With MACE-MPA-0 (machine-learned potential), we obtain for Hf4Au4InGa3 [P-43m] a S-wave velocity of the polycrystalline material of 1.690 km/s and a Debye temperature ΘD from the average sound velocity of 204.9 K. Calculations on In2Ga4PAs5 [Pmm2] (-1.2% uniaxial strain along [001]) with SevenNet-l3i5+D3(BJ) (machine-learned potential) (remark: without LO-TO splitting) yield a maximum zone-center phonon frequency (no LO-TO splitting) of 348 cm⁻¹.